DFT results

* PbSrHfSnO6 (P4/mmm): MACE-MPA-0 (machine-learned potential) formation energy -2.52 eV/atom
* InAu2Sb3 (P3m1): GGA-PBE formation energy 0.07 eV/atom
* Be2Zn3S3Se2 (R3m): r²SCAN (remark: doubtful: it includes the strain energy of another functional's geometry) formation energy -0.94 eV/atom
* Co2NiPt (I4/mmm): GGA-PBE (remark: doubtful: it includes the strain energy of another functional's geometry) formation energy -0.04 eV/atom
* CsFe2F7 (I4/mcm): PBE+U formation energy -2.79 eV/atom
* TiTa2NbSi8 (Pmm2): MACE-MPA-0 (machine-learned potential) formation energy -0.43 eV/atom
* BaPbSn2O6 (Imm2): GGA-PBEsol formation energy -1.90 eV/atom
* ScAlO3 (R3c): r²SCAN formation energy -3.58 eV/atom
* Sr2PH (P4/mmm): PET-MAD-S 1.6 (machine-learned potential) formation energy -0.98 eV/atom
* CuGeO2 (P4/nmm): LAK (remark: doubtful: it includes the strain energy of another functional's geometry) formation energy -0.91 eV/atom
* ZrVN2 (R-3m): DFT-LDA (remark: doubtful: it includes the strain energy of another functional's geometry) formation energy -1.72 eV/atom
* ScVCu2 (P4/mmm): SevenNet-l3i5 (machine-learned potential) formation energy 0.00 eV/atom
* Hf2TiVO8 (Cm): GGA-PBEsol formation energy -3.05 eV/atom
* wurtzite GaSb (P63mc): r²SCAN (remark: doubtful: it includes the strain energy of another functional's geometry) formation energy -0.23 eV/atom [measured: GaSb (F-43m): formation enthalpy = -41.86 kJ/mol, or -0.2169 eV/atom (298 K)]
* Mg3Zn5O8 (P3m1), P3m1 chemical order, 25% hetero-pairs: GGA-PBE (remark: doubtful: it includes the strain energy of another functional's geometry) formation energy -1.84 eV/atom
* HfSnS4, 2D sheet: DFT-LDA (remark: doubtful: it includes the strain energy of another functional's geometry) formation energy -0.99 eV/atom
* GeCSi2O8 (C2): PW91 (remark: doubtful: it includes the strain energy of another functional's geometry) formation energy -2.04 eV/atom
* BiAlAsSb (R3m): MACE-MPA-0 (machine-learned potential) formation energy 0.12 eV/atom
* MgZnSe2 (P3m1): GGA-PBEsol formation energy -0.90 eV/atom
* CuAlCr4S8 (F-43m): MACE-MPA-0 (machine-learned potential) formation energy -0.75 eV/atom
* inverse spinel Co2SnO4 (Imma): PBE+U formation energy -1.66 eV/atom
* cubic perovskite CsMgF3: SCAN formation energy -3.49 eV/atom
* eta2-AlCu, initialized in the P-1 phase: DFT-LDA formation energy -0.25 eV/atom [measured: formation enthalpy = -0.212 eV/atom (298 K)]
* Ge3Si2 (R3m): SCAN (remark: doubtful: it includes the strain energy of another functional's geometry) formation energy 0.03 eV/atom